Crystal, System, Theory, Remark, Shortest B–F bond length [angstrom], Longest B–F bond length [angstrom], r(B_ads–O_surf) [angstrom], Δz above the uppermost heavy atom of the adsorbate-free surface [angstrom]
aminated m-HfO2(001) with 3.8 bridging NH2/nm² and 3.8 bridging OH/nm², "B atom (bonded to 3 F, and to O of the surface) of intact adsorbed BF3, adsorption density 0.95 nm⁻²", r²SCAN+rVV10, "the surface is metastable, as it has a lower form", 1.36, 1.45, 1.46, 1.0